- clean monoclinic HfO2 (-111) surface, reaction AlCl3 → AlCl2* + Cl* (dissociative adsorption), simulation cell of area 1.31 nm²: r2SCAN+rVV10 (remark: charges from the smooth valence density) total Bader charge of the incoming gas-phase atoms with the products adsorbed 0.15 e
- hydroxylated m-ZrO2(001) with 7.5 bridging OH per nm², etch step HCl(g) → Cl (on 1 Zr) + H (on 1 O) (HCl splitting its H-Cl bond, starting over Zr and O), in-plane cell area of 1.07 nm²: r2SCAN+rVV10 (remark: charges from the smooth valence density) summed Bader partial charge of the atoms supplied by the gas (after reaction, before product desorption) -0.06 e
- H-covered 4H-SiC(0001) with one adatom bound to each topmost Si, etch step (*C)2SiF2 + HF(g) → (*C)SiF3 + *CH (HF breaking the Si-C back bond; once the site has reacted with 1 HF), in-plane cell area of 0.98 nm²: r2SCAN+rVV10 (remark: on the hexagonally stacked one of this polytype's two terraces; other bonds change too; charges from the smooth valence density) summed Bader partial charge of the atoms supplied by the gas (after reaction, before product desorption) -0.83 e
- non-crystalline SiO2 bearing 4.1 fluorine atoms per nm², etch step (*O)2SiF2 + COF2(g) → (*O)SiF3 + *OCOF (COF2 breaking the Si-O back bond; once the site has reacted with 1 HF), site: Si, initial bonds: F 1.56 Å, F 1.57 Å, O 1.60 Å, O 1.60 Å, bond broken: 1.60 Å, cell area: 1.45 nm²: r2SCAN+rVV10 (remark: one patch of a glass that a learned potential made; one site of one small amorphous model; the surface is metastable, as it has a lower form; charges from the smooth valence density) summed Bader partial charge of the atoms supplied by the gas (transition state) -0.22 e, summed Bader partial charge of the atoms supplied by the gas (after reaction, before product desorption) -0.27 e
- clean AlN(10-10) surface, reaction Si2H6(g) → SiH3* + SiH3* (dissociative adsorption; SiH3 goes to the N atom and SiH3 to the Al atom) at two bonded surface atoms (bare Al and bare N), simulation cell of area 1.23 nm²: r2SCAN+rVV10 (remark: other bonds change too; charges from the smooth valence density) total Bader charge of the incoming gas-phase atoms at the transition state -0.05 e